a-SiO2 with a surface OH coverage of 4.1 per nm², reaction O-H* + Si(OH)(OtBu)3 → O-Si(OtBu)3* + H2O (Si(OH)(OtBu)3 = tris(tert-butoxy)(hydroxy)silane), surface cell area 1.45 nm² | HSE06-D3(BJ)//r²SCAN+rVV10 (remark: not checked against measurements; one patch of a glass that a learned potential made; the slab has a lower form) | ΔE_rxn (separated reactants → adsorbed products): -1.22 eV | reaction energy from the separated reactants to the separated products: -1.19 eV | energy required to desorb the gaseous product: 0.04 eV
surface dissociation step H2(ad) → 2 H(ad) on rhodium(211) | optB88-vdW//rev-vdW-DF2 (remark: not checked against measurements) | ΔE of reaction with adsorbates at infinite separation: -0.52 eV
the reaction Al(CH3)2F* → Al(CH3)F* + CH3* on Al/Ir-terminated IrAl(110) | r²SCAN+rVV10//rev-vdW-DF2 (remark: this method puts whole depositions too far uphill) | ΔE of reaction with adsorbates at infinite separation: -0.13 eV
H-terminated Ge(001)-(2×1) except at the reaction site, reaction Cl* + H* → HCl(g) (recombinative desorption) at the two atoms of one dimer (Ge-Cl and Si-H), 2.56 nm² supercell | rev-vdW-DF2//r²SCAN+rVV10 (remark: not checked against measurements) | reaction energy to the separated products: 2.09 eV | energy change of reaction up to the adsorbed products: 1.99 eV | energy of desorption of the gaseous product: 0.10 eV
the reaction Al(CH3)2BrCl* → Al(CH3)2Cl* + Br* on Al-terminated Al3Ti(110) | optB88-vdW//rev-vdW-DF2 (remark: this method puts whole depositions too far uphill; an adsorbate has partly split) | ΔE of reaction with adsorbates at infinite separation: 0.18 eV
splitting of chemisorbed N(CH3)2 into adsorbed CH3NCH2 and a hydrogen adatom on Si-terminated CoSi2(111) | optB88-vdW//rev-vdW-DF2 (remark: not checked against measurements) | ΔE of reaction with adsorbates at infinite separation: 0.34 eV
(110) surface of tantalum carrying 3.3 Cl per nm² on the terrace, etch step *TaCl + *Cl → TaCl2(g) (the Ta is an adatom, and takes Cl from the terrace), 1.23 nm² supercell | rev-vdW-DF2//r²SCAN+rVV10 (remark: not checked against measurements; the open-shell product is less sure) | reaction energy to the separated products: 5.53 eV | ΔE_des of the gaseous product: 5.68 eV
clean Si(001)-2×1 with rebonded SB steps, reaction AsH2C(CH3)3(g) → AsHC(CH3)3* + H* (dissociative adsorption) at the two atoms of the upper terrace's last dimer (bare Si and bare Si), 4.73 nm² cell | r²SCAN+rVV10 (remark: not checked against measurements; a bare dimer is flat rather than buckled in some state; a structure isn't fully relaxed; the steps were kept buckled, though a level form with spins is lower in some methods) | reaction energy relative to the separated reactants: -2.52 eV
CH2NH2(a) → CHNH2(a) + H(a) on the (110) face of CsCl-prototype RuSi terminated by both Ru and Si | rev-vdW-DF2 (remark: not checked against measurements) | ΔE of reaction with adsorbates at infinite separation: 0.33 eV
a-HfO2 with a surface OH coverage of 6.7 per nm², reaction O-H* + HfCl4 → O-HfCl3* + HCl at a full inhibitor layer of butanethiol (bound by BuSH + OH* → C4H9S* + H2O; 3.3 per nm²), less one molecule per cell,, surface cell area 1.19 nm² | rev-vdW-DF2//r²SCAN+rVV10 (remark: not checked against measurements; one patch of a glass that a learned potential made) | ΔE_rxn (separated reactants → adsorbed products): -0.96 eV
decomposition of surface-bound CHOH to surface-bound COH and hydrogen adatom on Mo(110) | RPBE//rev-vdW-DF2 (remark: not checked against measurements) | ΔE of reaction with adsorbates at infinite separation: -0.87 eV
a-Al2O3 with a surface OH coverage of 7.2 per nm², reaction [C4H9O3P]H* + MoOCl4 → [C4H9O3P]MoOCl3* + HCl at a full inhibitor layer of butylphosphonic acid (bound by BuPO3H2 + OH* → PC4H10O3* + H2O; 5.4 per nm²), less one molecule per cell,, surface cell area 1.11 nm² | r²SCAN+rVV10 (remark: not checked against measurements; a chelated product may be lower; one patch of a glass that a learned potential made; the reference layer relaxed to a lower form; the slab has a lower form) | ΔE_rxn (separated reactants → adsorbed products): -0.48 eV | reaction energy from the separated reactants to the separated products: -0.33 eV
Si2H6_ad → SiH3SiH2_ad + H_ad on RhSi(011) (MnP-type, Si-terminated, axes b < a < c) | rev-vdW-DF2 (remark: not checked against measurements; an adsorbate has partly split) | ΔE of reaction with adsorbates at infinite separation: -1.08 eV
the reaction Al(CH3)Br2* → AlBr2* + CH3* on Al-terminated γ-TiAl(110) | optB88-vdW//rev-vdW-DF2 (remark: this method puts whole depositions too far uphill) | ΔE of reaction with adsorbates at infinite separation: 0.26 eV
the reaction CH* → C* + H* on Ru(10-11) | optB88-vdW//rev-vdW-DF2 (remark: not checked against measurements) | ΔE of reaction with adsorbates at infinite separation: -0.03 eV
hydroxylated monoclinic ZrO2(-111) with 4.5 bridging OH/nm², reaction O-H* + BCl3 → O-BCl2* + HCl (first ligand exchange), 1.33 nm² supercell | r²SCAN+rVV10 (remark: not checked against measurements; other bonds change too) | reaction energy from separated reactants to separated products: -2.45 eV | product-complex energy relative to the separated reactants (products adsorbed, not yet desorbed): -2.98 eV | energy of desorption of the gaseous product: 0.53 eV
otherwise H-saturated 4H-SiC(11-20), reaction C2H4(g) → C2H4* (addition to dangling bonds; one C atom bonds to each site) at two top atoms that surface each other across a trough (bare Si and bare C), 1.07 nm² supercell | rev-vdW-DF2//r²SCAN+rVV10 (remark: not checked against measurements) | reaction energy relative to the separated reactants: -3.45 eV
AlH–N(CH3)2 bond cleavage in adsorbed AlH(N(CH3)2), leaving AlH* and N(CH3)2*, on the Al/Sc-terminated (111) surface of Al3Sc | optB88-vdW//rev-vdW-DF2 (remark: this method puts whole depositions too far uphill) | ΔE of reaction with adsorbates at infinite separation: 0.37 eV
the reaction SiCl* + H* → HCl* + Si* on Cu(111) | rev-vdW-DF2 (remark: not checked against measurements) | ΔE of reaction with adsorbates at infinite separation: 1.38 eV
CH3C(CH)OH(ads) → CH3C(CH)O(ads) + H(ads) on RhAl(110) with mixed Al/Rh termination | optB88-vdW//rev-vdW-DF2 (remark: not checked against measurements) | ΔE of reaction with adsorbates at infinite separation: -0.71 eV
decomposition of surface-bound WHO2Cl to surface-bound WO2Cl and hydrogen adatom on W(110) | RPBE//rev-vdW-DF2 (remark: this method puts whole depositions too far uphill) | ΔE of reaction with adsorbates at infinite separation: -0.57 eV
splitting of chemisorbed SiI3CH3 into adsorbed SiI2CH3 and an iodine adatom on Si-terminated TaSi2(10-12) | r²SCAN+rVV10//rev-vdW-DF2 (remark: not checked against measurements; the surface itself rearranges) | ΔE of reaction with adsorbates at infinite separation: -1.49 eV
amorphous Si3N4 with 4.3 NH2 and 4.3 NH per nm², reaction Ru(tmm)(CO)3 → Ru(tmm)(CO)2* + CO (Ru(tmm)(CO)3 = tricarbonyl(trimethylenemethane)ruthenium) at a full inhibitor layer of HCOOH (bound by HCOOH + NH2* → CHO2* + NH3; 4.3 per nm²), less one molecule per cell,, 1.16 nm² cell | optB88-vdW//r²SCAN+rVV10 (remark: not checked against measurements; its edge-sharing tetrahedra may be unusually reactive; one patch of a glass that a learned potential made; the separated products may be too high; the slab has a lower form) | reaction energy from the separated reactants to the separated products: 0.70 eV
the reaction AlH(CH3)2* → AlH(CH3)* + CH3* on Al/Ni-terminated NiAl(110) | RPBE//rev-vdW-DF2 (remark: this method puts whole depositions too far uphill) | ΔE of reaction with adsorbates at infinite separation: 0.39 eV